LiMoO2 (P-1), temperature: 900, bands: hse06, carriers: electrons, doping: 19 | r2SCAN's bands fitted to HSE06's (with spin-orbit coupling) | Eg used (HSE06+SOC): 1.79 eV
Tl4Si2Te5Se (P-1) | r2SCAN's bands fitted to HSE06's (with spin-orbit coupling) | Eg used (HSE06+SOC): 1.11 eV
MgSb2Te4 (R-3m), temperature: 300, bands: hse06, carriers: electrons, doping: 19 | r2SCAN's bands fitted to HSE06's (with spin-orbit coupling) | Eg used (HSE06+SOC): 0.65 eV
CaSn4Te5 (I4/m), temperature: 600, bands: hse06, carriers: holes, doping: 19 | r2SCAN's bands fitted to HSE06's (with spin-orbit coupling) | Eg used (HSE06+SOC): 0.71 eV
indium gallium zinc oxide (ZnInGaO4) (Imma), temperature: 300, bands: hse06, carriers: electrons, doping: 19 | r2SCAN's bands fitted to HSE06's (with spin-orbit coupling) | Eg used (HSE06+SOC): 3.38 eV
TlSe-type thallium indium ditelluride, temperature: 600, bands: hse06, carriers: electrons, doping: 19 | r2SCAN's bands fitted to HSE06's (with spin-orbit coupling) | Eg used (HSE06+SOC): 0.84 eV
YGeTe3 (Cmc2_1), temperature: 900, bands: hse06, carriers: holes, doping: 19 | r2SCAN's bands fitted to HSE06's (with spin-orbit coupling) | Eg used (HSE06+SOC): 1.00 eV
AlSbTe (Pnma), temperature: 600, bands: hse06, carriers: electrons, doping: 19 | r2SCAN's bands fitted to HSE06's (with spin-orbit coupling) | Eg used (HSE06+SOC): 1.35 eV